DFT results

Within hybrid DFT (HSE06), a neutral H interstitial in Mg3GaSn4 (Pmmm) (32-atom cell) is found to have a density of electronic states g(E) within roughly 0.4 eV on either side of the Fermi level of 0.371 states/eV per atom.
Ag2AuPt (Pmm2) was studied in r2SCAN+rVV10, where its density of electronic states g(E) within roughly 0.4 eV on either side of the Fermi level equals 0.339 states/eV per atom.
CuNi2W (P4/mmm) was studied in DFT-LDA, where its ΘD (elastic) equals 417.7 K.
Within AM05, Ba(Cs) in ZrCs2Br5I (I4mm) (on 1 of 8 sublattice sites) is found to have a net spin magnetization integrated over the cell of 1 μB and a max. atomic spin moment ms of 0.200 μB.
Neutral V(W) (14-fold site) in MoW2Nb3 (P4mm) (24 atoms per supercell) was studied in DFT (PBEsol), where its density of electronic states g(E) within roughly 0.4 eV on either side of the Fermi level equals 0.820 states/eV per atom.
AlAg6 (C2/m) was studied in MACE-MPA-0 (machine-learned potential), where its K0 equals 83 GPa.
Within AM05, HfO2 (Pca21) is found to have a calculated maximum gap around the Fermi energy of 4.302 eV and a calculated highest occupied to lowest unoccupied eigenvalue gap of 4.302 eV. Measurements on HfO2 (phase not stated) find a band gap of 6.0 eV.
Within MS-B86bl, Be13AsTe12 (P1) (widely separated impurity pair) (remark: doubtful: it includes the strain energy of another functional's geometry) is found to have a pair interaction energy (negative = attractive) of 0.033 eV.
Within DFT (PBEsol), Rh substituting for Sr in tetragonal SrTiO3 (I4/mcm) (1 in 8) is found to have a net spin magnetization integrated over the cell of 3 μB and a max. atomic spin moment ms of 2.094 μB.
Within HSE03, Ag2GaBO4 (I-4) is found to have a calculated lowest direct bandgap of 2.208 eV.
Within DFT (r2SCAN), a neutral Cu vacancy in a sheet of CuGeO3 (30-atom cell, from the pure elements) (remark: not the ground state) is found to have a ΔEf of 3.21 eV.
Within DFT-LDA, the Cu2GeS2Se (010) surface (Imm2) (5.6-Å-thick slab) (remark: doubtful: it includes the strain energy of another functional's geometry) is found to have a surface energy γ of 0.66 J/m².
Sc6Al2N (Fm-3m) was studied in N12, where its cell volume per atom equals 19.0 Å³/atom.
LaPdAuAg (R3m) was studied in PET-OMat-S (machine-learned potential), where its E_form equals -0.60 eV per atom.
Within TASK, Na2GeS3 (P21/c) is found to have a calculated maximum gap around the Fermi energy of 3.763 eV and a calculated highest occupied to lowest unoccupied eigenvalue gap of 3.763 eV.
MoTa5 (P-3m1) was studied in hybrid DFT (HSE06), where its density of electronic states g(E) within roughly 0.4 eV on either side of the Fermi level equals 0.857 states/eV per atom.
Within DFT (r2SCAN), the (010) surface of Tl2ZrSe3 (P21/m) (8.0 Å film) is found to have an ionization potential (IP) of 5.62 eV.
ordered Hf0.75Zr0.25CoNiIn (P-43m) was studied in SevenNet-l3i5 (machine-learned potential), where its K0 equals 148 GPa.
Within DFT-LDA, In8Au (I4/mmm) is found to have a density of electronic states g(E) within roughly 0.2 eV on either side of the Fermi level of 0.430 states/eV per atom.
the ZnTi2Ge3 (010) surface (Amm2) (7.3-Å-thick slab) was studied in DFT-LDA (remark: doubtful: the cells may differ in a second way, such as a distortion that only some of them made, so their differences needn't come from the stated change), where its density of electronic states g(E) within roughly 0.2 eV on either side of the Fermi level equals 0.733 states/eV per atom.
Within DFT-LDA, the ordered Sr0.2Ca0.8S (100) surface (C2/m) (11.6-Å-thick slab) (remark: doubtful: it includes the strain energy of another functional's geometry) is found to have a surface energy γ of 1.32 J/m².
Within hybrid DFT (HSE06), O(S) (site 2 of 3) in Hf3Sr2S8 (C2/m) (on 1 of 16 sublattice sites) is found to have a calculated maximum gap around the Fermi energy of 2.694 eV and a calculated highest occupied to lowest unoccupied eigenvalue gap of 2.694 eV.
Within Stillinger-Weber (force field), ordered Cd0.25Zn0.75S0.5Se0.5 (Cm) is found to have a wavenumber of the lowest-lying optical phonon at the Brillouin zone centre (negative if imaginary) of 86.89 cm⁻¹.
Within DFT (PBEsol), neutral Mn(Mg) (next to 2 Ga and 10 Mg) in GaMnMg14 (P-6m2) (48 atoms per supercell) is found to have a density of electronic states g(E) within roughly 0.4 eV on either side of the Fermi level of 0.481 states/eV per atom, a spin polarization around the Fermi energy of -27.79 %, a net spin magnetization integrated over the cell of 14.52 μB and a max. atomic spin moment ms of 3.860 μB.
The (010) surface of Ba4Sr3Ca2 (C2/m) (10.0 Å film) was studied in vdW-DF3-opt2, where its vacuum work function equals 2.69 eV.
Within DFT (PBEsol), InCoRhTi (I-4m2) is found to have a density of electronic states g(E) within roughly 0.4 eV on either side of the Fermi level of 0.630 states/eV per atom and a max. atomic spin moment ms of 1.046 μB.
SnLu2GeO7 (Imma) was studied in DFT (PBEsol), where its conduction-band effective mass equals 0.31 m_e.
Within AM05, Lu(Sc) in Rh4Sc (C2/m) (on 1 of 6 sublattice sites) is found to have a density of electronic states g(E) within roughly 0.4 eV on either side of the Fermi level of 1.093 states/eV per atom.
Within DFT (PBEsol), RaFeTeO6 (P312) is found to have a calculated highest occupied to lowest unoccupied eigenvalue gap of 0.159 eV.
Within DFT (r2SCAN), Y(Zr) (next to 4 Al, 4 Pd and 4 Zr) in AlPd2Zr3 (P4/mmm) (on 1 of 12 sublattice sites) is found to have a length of lattice vector a of 3.123 Å, a c-axis length of 11.61 Å, an average nearest-neighbor distance at the 12-coordinate dopant site of 3.066 Å and a ΔV_atom/V_atom of 1.748 %.
InBiTeS2 (Pm) was studied in rVV10, where its conduction-band effective mass equals 0.24 m_e.
the AlTaB (100) surface (Cmcm) (4.9-Å-thick slab) was studied in DFT (r2SCAN), where its vacuum work function equals 4.69 eV.